With HSE06 at r²SCAN's lattice, we obtain for $\mathrm{B_{Si}}$–$\mathrm{C_{i}}$ in 4H-carborundum (space group P6$_3$mc, hexagonal) (4H polytype, charge -1, Cs symmetry, local vibrational mode: the 2nd highest of 3) a harmonic wavenumber of 1061 cm-1.
Calculations on the band of the wag of NH2 bonded to Al and Mo (mixed with the twist of NH2 bonded to Al and Mo; one mode per cell) at the reacting site after the step N-H* + MoO2Cl2 → N-MoO2Cl* + HCl on AlN(10-10), with one NH2 on each top Al and one H on each top N (0.9 nm² cell) with PBEsol (remark: the product may have lower forms) yield a harmonic wavenumber of 914 cm-1.
Calculations on the band of the antisymmetric stretch of H bonded to Ge and Si (one mode per cell) at the reacting site after the step GeH3* → GeH* + H2(g) (at two bonded surface atoms (Si-GeH3 and Si-H)) on otherwise hydrogen-covered silicon (110) face (cell area 1.3 nm²) with PBEsol (remark: the product may have lower forms) yield a harmonic wavenumber of 1442 cm-1.
With RPBE at r²SCAN's lattice, we obtain for $\mathrm{Y_{Zr}}$–$\mathrm{H_{i}}$ in hafnium zirconate (space group Pc, monoclinic) (polar orthorhombic phase, Hf and Zr in alternate (001) planes, charge -2, C1 symmetry, local vibrational mode: the highest of 3) a harmonic wavenumber (96-site cell, one k-point) of 1456 cm-1.
Calculations on the band of the symmetric C-H stretch of CH3 bonded to O (2 modes per cell) at the reacting site after the step O-H* + Si(nPr)(OMe)3 → O-Si(nPr)(OMe)2* + MeOH on α-cristobalite SiO$_2$(101) slab bearing 4.9 single silanols (≡Si-OH) per square nanometer of surface (cell area 1.6 nm²) with r²SCAN+rVV10 (remark: such values missed their lab check in r2SCAN+rVV10; the product may have lower forms) yield a harmonic wavenumber (intensity-weighted mean) of 3010 cm-1, an anharmonic wavenumber (Morse estimate) of 2881 cm-1 and a harmonic wavenumber with D in place of H of 2156 cm-1.
With ωB97X-D3(BJ), we obtain for gaseous TaH2Cl⁺ (doublet, cation of: chlorodihydridotantalum) a harmonic wavenumber (mode 1 of 6 in ascending order) of 406 cm-1, a harmonic wavenumber (mode 2 of 6 in ascending order) of 470 cm-1, a harmonic wavenumber (mode 3 of 6 in ascending order) of 502 cm-1, a harmonic wavenumber (mode 4 of 6 in ascending order) of 738 cm-1, a harmonic wavenumber (mode 5 of 6 in ascending order) of 2019 cm-1 and a harmonic wavenumber (mode 6 of 6 in ascending order) of 2025 cm-1.
With ωB97X-D3(BJ), we obtain for gaseous AsClBr2⁻ (doublet, anion of: dibromochloroarsine) a harmonic wavenumber (mode 1 of 6 in ascending order) of 21 cm-1, a harmonic wavenumber (mode 2 of 6 in ascending order) of 76 cm-1, a harmonic wavenumber (mode 3 of 6 in ascending order) of 126 cm-1, a harmonic wavenumber (mode 4 of 6 in ascending order) of 154 cm-1, a harmonic wavenumber (mode 5 of 6 in ascending order) of 174 cm-1 and a harmonic wavenumber (mode 6 of 6 in ascending order) of 399 cm-1.
Calculations on the band of the antisymmetric Si-H stretch of SiH3 bonded to Si (one mode per cell) at the reacting site after the step Si2H6(g) → Si2H5* + H* (at the two atoms of one dimer (bare Si and bare Si)) on clean Si0.25Ge0.75(001)-2×1 (cell area 2.5 nm²) with r²SCAN+rVV10 (remark: the product may have lower forms) yield a harmonic wavenumber of 2220 cm-1, an anharmonic wavenumber (Morse estimate) of 2142 cm-1 and a harmonic wavenumber with D in place of H of 1604 cm-1.
Calculations on interstitial H next to interstitial N in monoclinic HfO2 (space group P21/c) (charge 0, C1 symmetry, local vibrational mode: the 3rd highest of 4, a bend or wag of H across its bond to N) with r2SCAN yield a harmonic wavenumber of 991 cm-1 and a harmonic wavenumber (¹⁵N in place of ¹⁴N at the defect's N) of 989 cm-1.
With r²SCAN+rVV10, we obtain for the band of the rock of NH2 bonded to Si (the lower in wavenumber of 2 such; 2 modes per cell) at the reacting site after the step N-H* + SiMe3(NMe2) → N-SiMe2(NMe2)* + CH4 on β-Si3N4(0001) with 6.0 NH2 and 6.0 NH per nm² (1.5 nm² cell) (remark: such values missed their lab check in r2SCAN+rVV10; the product may have lower forms; less sure, as it couples to atoms that were held) a harmonic wavenumber (intensity-weighted mean) of 864 cm-1 and a harmonic wavenumber with D in place of H of 651 cm-1.
Calculations on the band of the O-H stretch of hydrogen-bonded OH bonded to two Al (the lower in wavenumber of 2 such; one mode per cell) at the reacting site after the step O-H* + O-MoF5* → (O)2MoF4* + HF (earlier: MoF6 binds at O-H and loses F as HF) on hydroxyl-covered (0001) face of alpha-Al$_2$O$_3$ with 15.3 bridged OH groups/nm² (cell area 1.4 nm²) with rev-vdW-DF2 (remark: such values missed their lab check in r2SCAN+rVV10; the product may have lower forms) yield a harmonic wavenumber of 3434 cm-1.
With rev-vdW-DF2, we obtain for the band of the C-H stretch of CH bonded to three C (one mode per cell) at the reacting site before the step C-H* + HfCl4 → C-HfCl3* + HCl on diamond(111) with one C–H bond at each surface C atom (cell area 0.9 nm²) a harmonic wavenumber of 2838 cm-1.
Calculations on Hf on In's site next to interstitial O in InGaZnO4 (space group P2/m) (Ga and Zn ordered in rows, charge +1, C1 but nearly Cs symmetry, local vibrational mode: the only one, mainly a stretch of O-O) with HSE06 at r²SCAN's lattice (remark: its lab check passed, but had no case like this) yield a harmonic wavenumber of 1070 cm-1.
Calculations on $\mathrm{H_{i}}$–$\mathrm{O_{i}}$ in monoclinic zirconium(IV) oxide (charge +1, at a 3-fold site of O, C1 symmetry, local vibrational mode: the 2nd highest of 3, shared by the defect's O and H) with HSE06 at r²SCAN's lattice (remark: its lab check passed, but had no case like this) yield a harmonic wavenumber of 986 cm-1.
Calculations on the band of the Ge-Si stretch of SiH3 bonded to Ge (2 modes per cell) at the reacting site after the step Si2H6(g) → SiH3* + SiH3* (at the two atoms of one dimer (bare Ge and bare Ge)) on otherwise H-covered Ge(001)-2×1 (2.6 nm² cell) with r²SCAN+rVV10 (remark: the product may have lower forms) yield a harmonic wavenumber (intensity-weighted mean) of 346 cm-1 and a harmonic wavenumber with D in place of H of 334 cm-1.
Calculations on a gain peak (mostly the antisymmetric N-C stretch of CH3 bonded to N) in the infrared difference spectrum (after less before, reacting groups only, field normal to the surface, 20 cm-1 line width) of the step Si-H* + Hf(NMe2)4 → Si-Hf(NMe2)3* + HNMe2 on Si0.5Ge0.5(100)-(2×1), with one H on each dimer atom (1.2 nm² cell) with r²SCAN+rVV10 (remark: one random arrangement of the alloy; the product may have lower forms) yield a harmonic wavenumber of 1180 cm-1.
Calculations on C on O's site next to Ge on In's site in bixbyite In2O3 (space group Ia-3) (charge +3, C1 symmetry, local vibrational mode: the highest of 4, mainly a stretch of O-C) with PBEsol at r²SCAN's lattice (remark: its lab check passed, but had no case like this) yield a harmonic wavenumber of 1380 cm-1.
Calculations on gaseous HCOCl (name: formyl chloride) with ωB97X-D3(BJ) yield a harmonic wavenumber (mode 1 of 6 in ascending order) of 474 cm-1, a harmonic wavenumber (mode 2 of 6 in ascending order) of 768 cm-1, a harmonic wavenumber (mode 3 of 6 in ascending order) of 972 cm-1, a harmonic wavenumber (mode 4 of 6 in ascending order) of 1348 cm-1, a harmonic wavenumber (mode 5 of 6 in ascending order) of 1873 cm-1 and a harmonic wavenumber (mode 6 of 6 in ascending order) of 3086 cm-1.
With PBEsol at r²SCAN's lattice, we obtain for Fe on Ga's site next to interstitial H in wurtzite GaN (space group P63mc) (charge 0, Cs symmetry, local vibrational mode: the 3rd highest of 4, a bend or wag of H across its bond to N) a harmonic wavenumber of 861 cm-1.
Calculations on gaseous MgHCl⁻ (doublet, anion of: chlorohydridomagnesium) with ωB97X-D3(BJ) yield a harmonic wavenumber (mode 1 of 3 in ascending order) of 352 cm-1, a harmonic wavenumber (mode 2 of 3 in ascending order) of 422 cm-1 and a harmonic wavenumber (mode 3 of 3 in ascending order) of 1350 cm-1.
Calculations on gaseous O3 (name: ozone) with ωB97X-D3(BJ) yield a harmonic wavenumber (mode 1 of 3 in ascending order) of 736 cm-1, a harmonic wavenumber (mode 2 of 3 in ascending order) of 1087 cm-1 and a harmonic wavenumber (mode 3 of 3 in ascending order) of 1190 cm-1.
With ωB97X-D3(BJ), we obtain for gaseous NiO2⁺ (doublet, cation of: nickel dioxide) a harmonic wavenumber (mode 1 of 4 in ascending order) of 117 cm-1, a harmonic wavenumber (mode 2 of 4 in ascending order) of 118 cm-1, a harmonic wavenumber (mode 3 of 4 in ascending order) of 372 cm-1 and a harmonic wavenumber (mode 4 of 4 in ascending order) of 579 cm-1.
Calculations on gaseous HO2⁺ (triplet, cation of: hydroperoxyl radical) with ωB97X-D3(BJ) yield a harmonic wavenumber (mode 1 of 3 in ascending order) of 1079 cm-1, a harmonic wavenumber (mode 2 of 3 in ascending order) of 1537 cm-1 and a harmonic wavenumber (mode 3 of 3 in ascending order) of 3199 cm-1.
With r²SCAN+rVV10, we obtain for the band of the up-and-down vibration of H bonded to three Ru (2 modes per cell) at the reacting site after the step H2 → H* + H* (H2 dissociates at a bond to H) on bare Ru(0001) (1.0 nm² cell) (remark: such values missed their lab check in r2SCAN+rVV10; the product may have lower forms) a harmonic wavenumber (intensity-weighted mean) of 1120 cm-1 and a harmonic wavenumber with D in place of H of 792 cm-1.